Pb3Sn (space group Pm-3m) by PBEsol -> V/N 29.2 Å³ per atom